DFT results

Compound; System; Theory; Bader charge of the reacting Pb atom in the activated complex [e]; Bader charge of the reacting F atom in the activated complex [e]; Bader charge of the reacting Si atom in the activated complex [e]; Bader charge of the reacting Cl atom in the activated complex [e]
(111) crystal plane of beta-phase PbF₂, as a surface; ligand transfer F* + SiCl2(CH3)2 → Cl* + SiFCl(CH3)2, which hands Cl to a top Pb atom (originally bonded to 7 F), 1.35 nm² cell; r²SCAN+rVV10; 1.61; -0.84; 2.96; -0.78